Formula & Space group & Case & Method & Result \\
\hline
Sr2RhIr3 & R-3m & - & DFT-r2SCAN & ΔH_f -0.32 eV per atom \\
orthorhombic LuAlO3 & - & interstitial H & DFT-r2SCAN & binding energy of a single interstitial H atom -3.56 eV; volume change on inserting one H atom 3.2 Å³; change in total magnetization of the cell upon insertion of one H atom 1 Bohr magnetons \\
Rh2TiAl(211) surface & Fm-3m, no. 225 & - & DFT-r2SCAN & WF 4.00 eV \\
CsSn2I5 & I4/mcm & - & r²SCAN+rVV10 & ρ 5.15 g/cc; E_hull (compound itself excluded from the hull) 6 meV per atom; cohesive energy per atom 2.73 eV per atom \\